Task: estimate the r2SCAN result for W2InAgO8 [P2/c, #13].
Answer: percent change of axes for 1 percent of volume (a) 0.35, percent change of axes for 1 percent of volume (b) 0.45 and percent change of axes for 1 percent of volume (c) 0.20

Task: estimate the r2SCAN result for Pr3Si2O8Cl [C2/c].
Answer: percent change of axes for 1 percent of volume (a) 0.46, percent change of axes for 1 percent of volume (b) 0.31 and percent change of axes for 1 percent of volume (c) 0.19

Task: estimate the r2SCAN result for K4I2O9 [P6_3/mmc, #194].
Answer: percent change of axes for 1 percent of volume (a) 0.19 and percent change of axes for 1 percent of volume (c) 0.62

Task: estimate the r2SCAN result for AlZn2CuS4 [I-42m, #121].
Answer: percent change of axes for 1 percent of volume (a) 0.35 and percent change of axes for 1 percent of volume (c) 0.30

Q: What does r2SCAN give for Mo2C [Pnnm, #58]?
A: The percent change of axes for 1 percent of volume (a) is 0.31, the percent change of axes for 1 percent of volume (b) is 0.34 and the percent change of axes for 1 percent of volume (c) is 0.35.

Q: What does r2SCAN give for Cu4CaP2 [P4_2/mnm, #136]?
A: The percent change of axes for 1 percent of volume (a) is 0.35 and the percent change of axes for 1 percent of volume (c) is 0.30.

Task: estimate the r2SCAN result for MgCu2O4 [I4_1/a, #88].
Answer: percent change of axes for 1 percent of volume (a) 0.38 and percent change of axes for 1 percent of volume (c) 0.25

Q: What does r2SCAN give for NiMn3 [P6_3/mmc, #194]?
A: The percent change of axes for 1 percent of volume (a) is 0.33 and the percent change of axes for 1 percent of volume (c) is 0.35.

Task: estimate the r2SCAN result for AlGaMn2 [Pmmm, #47].
Answer: percent change of axes for 1 percent of volume (a) 0.27, percent change of axes for 1 percent of volume (b) 0.46 and percent change of axes for 1 percent of volume (c) 0.27

Task: estimate the r2SCAN result for YNiGa4 [Cmcm].
Answer: percent change of axes for 1 percent of volume (a) 0.28, percent change of axes for 1 percent of volume (b) 0.36 and percent change of axes for 1 percent of volume (c) 0.36

Q: What does r2SCAN give for LuYO2(O2) [Cm]?
A: The percent change of axes for 1 percent of volume (a) is 0.32, the percent change of axes for 1 percent of volume (b) is 0.27 and the percent change of axes for 1 percent of volume (c) is 0.40.

Q: What does r²SCAN+U+rVV10 give for TiOCl [Pmmn]?
A: The percent change of axes for 1 percent of volume (a) is 0.11, the percent change of axes for 1 percent of volume (b) is 0.05 and the percent change of axes for 1 percent of volume (c) is 0.84.

Task: estimate the r²SCAN+U result for Ba2MnO6H6 [P2_1/c, #14].
Answer: percent change of axes for 1 percent of volume (a) 0.34, percent change of axes for 1 percent of volume (b) 0.43 and percent change of axes for 1 percent of volume (c) 0.23

Task: estimate the r2SCAN result for Ca3GeO [Pnma, #62].
Answer: percent change of axes for 1 percent of volume (a) 0.34, percent change of axes for 1 percent of volume (b) 0.35 and percent change of axes for 1 percent of volume (c) 0.32

Task: estimate the r2SCAN result for BaSiO3 [C2/c].
Answer: percent change of axes for 1 percent of volume (a) 0.45, percent change of axes for 1 percent of volume (b) 0.42 and percent change of axes for 1 percent of volume (c) 0.19

Q: What does r²SCAN+rVV10 give for Se2S [C2]?
A: The percent change of axes for 1 percent of volume (a) is 0.48, the percent change of axes for 1 percent of volume (b) is 0.59 and the percent change of axes for 1 percent of volume (c) is -0.06.

Task: estimate the r2SCAN result for D019 InTi3.
Answer: percent change of axes for 1 percent of volume (a) 0.35 and percent change of axes for 1 percent of volume (c) 0.30

Task: estimate the r2SCAN result for Fe2Al5 [P63/mmc].
Answer: percent change of axes for 1 percent of volume (a) 0.33 and percent change of axes for 1 percent of volume (c) 0.34

Q: What does r²SCAN+rVV10 give for AuLaSb [P6_3/mmc, #194]?
A: The percent change of axes for 1 percent of volume (a) is 0.24 and the percent change of axes for 1 percent of volume (c) is 0.52.

Q: What does r2SCAN give for Ni2Zr9P4 [P4/mbm, #127]?
A: The percent change of axes for 1 percent of volume (a) is 0.33 and the percent change of axes for 1 percent of volume (c) is 0.35.

Q: What does r2SCAN give for SrPt2Ge2 [P4/nmm]?
A: The percent change of axes for 1 percent of volume (a) is 0.38 and the percent change of axes for 1 percent of volume (c) is 0.24.

Task: estimate the r²SCAN+rVV10 result for trigonal Ge4Sb2Te7.
Answer: percent change of axes for 1 percent of volume (a) 0.24 and percent change of axes for 1 percent of volume (c) 0.53

Task: estimate the r2SCAN result for HfFe6Ge6 [P6/mmm].
Answer: percent change of axes for 1 percent of volume (a) 0.35 and percent change of axes for 1 percent of volume (c) 0.30

Q: What does r2SCAN give for Zr3N4 [Pnma, #62]?
A: The percent change of axes for 1 percent of volume (a) is 0.60, the percent change of axes for 1 percent of volume (b) is 0.21 and the percent change of axes for 1 percent of volume (c) is 0.19.

Q: What does r²SCAN+rVV10 give for BeAg2SiTe4 [I-4, #82]?
A: The percent change of axes for 1 percent of volume (a) is 0.29 and the percent change of axes for 1 percent of volume (c) is 0.42.

Task: estimate the r2SCAN result for FeZr3 [C2/m, #12].
Answer: percent change of axes for 1 percent of volume (a) 0.35, percent change of axes for 1 percent of volume (b) 0.36 and percent change of axes for 1 percent of volume (c) 0.29

Task: estimate the r2SCAN result for CuSrP [P6_3/mmc, #194].
Answer: percent change of axes for 1 percent of volume (a) 0.27 and percent change of axes for 1 percent of volume (c) 0.45

Q: What does r²SCAN+rVV10 give for anti-Ruddlesden-Popper Sr4P2O [I4/mmm]?
A: The percent change of axes for 1 percent of volume (a) is 0.33 and the percent change of axes for 1 percent of volume (c) is 0.35.

Task: estimate the r2SCAN result for CuTi5Sb3 [P6_3/mcm, #193].
Answer: percent change of axes for 1 percent of volume (a) 0.33 and percent change of axes for 1 percent of volume (c) 0.34

Task: estimate the r2SCAN result for CrCuSe2 [R3m, #160].
Answer: percent change of axes for 1 percent of volume (a) 0.40 and percent change of axes for 1 percent of volume (c) 0.21

Task: estimate the r2SCAN result for Y2IrO6 [P21/c].
Answer: percent change of axes for 1 percent of volume (a) 0.41, percent change of axes for 1 percent of volume (b) -0.30 and percent change of axes for 1 percent of volume (c) 0.58

Task: estimate the r2SCAN result for Co2Y3Ge4 [C2/m, #12].
Answer: percent change of axes for 1 percent of volume (a) 0.40, percent change of axes for 1 percent of volume (b) 0.26 and percent change of axes for 1 percent of volume (c) 0.35